Computed values

| compound | space group | system | functional | remark | result |
|---|---|---|---|---|---|
| hexagonal Hf2ZnC | #194 | Si_C center, on 1 of 8 sublattice sites | r2SCAN+SOC | - | density of states within about 0.4 eV of the Fermi level 0.541 states/eV per atom |
| A15 Cr3Ge | - | W_Cr center, on 1 of 24 sublattice sites | PBEsol | - | density of states within about 0.4 eV of the Fermi level 0.744 states/eV per atom |
| La2ScPt3Si4 | P-4m2 | - | r2SCAN+SOC | - | density of states within about 0.4 eV of the Fermi level 0.395 states/eV per atom |
| L12 TaCo3 | #221 | Be_Co center, 4.17% Be doping | HSE06 | - | density of states within about 0.4 eV of the Fermi level 0.345 states/eV per atom |
| 1T-VS2 | #164 | - | TM | - | density of states within about 0.4 eV of the Fermi level 0.573 states/eV per atom; spin polarisation near the Fermi level 30.82 %; largest spin moment on one atom 0.831 μB |
| tetragonal ScCo4Sb2 | #136 | - | PBEsol | - | density of states within about 0.4 eV of the Fermi level 1.209 states/eV per atom; spin polarisation near the Fermi level -22.97 %; largest spin moment on one atom 0.765 μB |
| rhombohedral Mg8ScPt6 | #148 | - | rMS-RPBEl | - | density of states within about 0.4 eV of the Fermi level 0.383 states/eV per atom |
| L10 NiFe | #123 | substitutional vanadium on the nickel site, 6.25% V doping | PBEsol | doubtful | density of states within about 0.4 eV of the Fermi level 0.890 states/eV per atom; spin polarisation near the Fermi level -21.34 %; net spin moment of the cell 46.55 μB; largest spin moment on one atom 2.533 μB |
| rhombohedral AuSn2Sb | #166 | H_i^{0} center, supercell of 28 atoms | EV93 | - | density of states within about 0.4 eV of the Fermi level 0.420 states/eV per atom |
| monoclinic TaNb4Ga3 | #15 | V_Ta^{0} center, supercell of 32 atoms | HSE06 | - | density of states within about 0.4 eV of the Fermi level 0.416 states/eV per atom |
| rhombohedral V11W2 | #166 | - | PBEsol | - | density of states within about 0.4 eV of the Fermi level 0.975 states/eV per atom |
| orthorhombic HfTiPd | #62 | - | vdW-DF-cx | - | density of states within about 0.4 eV of the Fermi level 1.194 states/eV per atom |
| HfZrGa6 | P4/mmm | neutral Ga vacancy (next to 8 Ga and 4 Hf), 32-atom cell | HSE12s | - | density of states within about 0.4 eV of the Fermi level 0.305 states/eV per atom |
| tetragonal Mg8Bi | #139 | V_Bi^{0} center, supercell of 72 atoms | vdW-DF-C09 | - | density of states within about 0.4 eV of the Fermi level 0.407 states/eV per atom |
| tetragonal NiAu4Cu2 | #139 | Cd_Au center, 25% Cd doping | r2SCAN | - | density of states within about 0.4 eV of the Fermi level 0.396 states/eV per atom |
| hexagonal V3Pd4 | #191 | O_i^{0} center, supercell of 28 atoms | HSE06 | - | density of states within about 0.4 eV of the Fermi level 0.594 states/eV per atom |
| trigonal PtNiCu2Al6 | #156 | In_Al center (site 6 of 6), on 1 of 24 sublattice sites | HSE06 | - | density of states within about 0.4 eV of the Fermi level 0.153 states/eV per atom |
| orthorhombic Mg3ZrPt2 | #26 | - | v2-sregTM | - | density of states within about 0.4 eV of the Fermi level 0.517 states/eV per atom |
| triclinic W2Mo8AlNi | #2 | - | PBEsol | - | density of states within about 0.4 eV of the Fermi level 0.848 states/eV per atom; shear modulus (Hill average) 104.0 GPa; Young's modulus (Hill average) 274.8 GPa; highest zone-centre vibration of the computed cell 340.3 cm⁻¹; energy of mixing from WMo4Al and WMo4Ni in the C2/m structure 6.698 meV/atom; Poisson's ratio (Hill average) 0.322 |
| tetragonal Ta3Pd2 | #139 | Au_Pd center, 10% Au doping | r2SCAN | - | density of states within about 0.4 eV of the Fermi level 0.672 states/eV per atom |
| TaNb3Pt4Si4 | Pm | - | r2SCAN | - | density of states within about 0.4 eV of the Fermi level 0.515 states/eV per atom; energy of mixing from NbPtSi and TaPtSi in the Pnma structure -1.380 meV/atom |
| Nb5Se4 | I4/m | Bi substituting for Nb (7-fold site), 1 in 15 | r2SCAN+SOC | - | density of states within about 0.4 eV of the Fermi level 0.519 states/eV per atom |
| tetragonal ZrIn2Ga | #139 | V_Ga^{0} center, supercell of 36 atoms | HSEsol | - | density of states within about 0.4 eV of the Fermi level 0.327 states/eV per atom |
| Mg5AgZn2 | I4/mcm | - | LDA | - | density of states within about 0.4 eV of the Fermi level 0.313 states/eV per atom |